GGA-PBEsol predicts that the Nb-Fe compound Nb₁₁Fe (Immm) has a Debye temperature from elastic constants of 265.9 K.
HSE06 hybrid DFT predicts that L12 TiAl₃ (+1% biaxial strain in (001), no Poisson relaxation) has a lowest zone-center optical phonon frequency (negative if imaginary) of 257.2 1/cm.
GGA-PBEsol predicts that the Ti-Pd-Al compound TiPdAl (P6₃/mmc) (+2% isotropic strain within the (0001) plane) has an atomic volume of 15.3 Å3/atom.
PET-MAD-S 1.6 (machine-learned potential) predicts that the cadmium zinc selenide CdZn₃Se₄ (R3m) has a lattice thermal conductivity (κxx + κyy + κzz)/3 at 300 K of 7.186 W m⁻¹ K⁻¹, a κL (⊥ c, 300 K) of 8.408 W m⁻¹ K⁻¹, a lattice thermal conductivity in the c direction at 300 K of 4.742 W m⁻¹ K⁻¹ and a direction-averaged lattice contribution to the thermal conductivity at 300 K with every element isotopically pure of 7.467 W m⁻¹ K⁻¹.
HSE06 hybrid DFT gives the cobalt nickel germanide Co₂NiGe₂ (R3m) (remark: without LO-TO splitting) a highest phonon wavenumber at q = 0 (without LO–TO splitting) of 296 1/cm.
GGA-PBEsol gives BaMg3Te4 (Pm-3m) a polycrystalline shear modulus in the Voigt-Reuss-Hill approximation of 21.67 GPa, a Young's modulus (Voigt–Reuss–Hill average) of 55.32 GPa, a highest zone-center phonon frequency of the computed cell of 188.9 1/cm, a ν (Hill average) of 0.276, a speed of sound (longitudinal, polycrystalline) of 3.822 km s⁻¹ and an isotropic aggregate VS of 2.124 km s⁻¹.
r²SCAN+D3(BJ) gives the Ta-W-Li compound Ta₃W₃Li₄ (Amm2) (remark: doubtful: the cell and its end members may not have kept one structure) an excess enthalpy over a mechanical mixture of I4/mmm Ta₃Li₂ and I4/mmm W₃Li₂ of 42.42 meV atom⁻¹.
PET-OMAD-S (machine-learned potential) gives the zinc tin bismuth arsenide Zn₂Sn₂Bi₃As (C2) an atomic volume of 31.4 Å3/atom.